Computed values

r2SCAN+D3(BJ) run on GaS (space group Pnnm, No. 58), (100) facet, film 10.4 angstroms in thickness finished: electron affinity (EA) = 4.0 eV
r2SCAN run on rock salt PbTe, (110) facet, film 13.7 angstroms in thickness finished: electron affinity (EA) = 3.8 eV [observed: PbTe (Fm-3m): electron affinity 4.7 eV]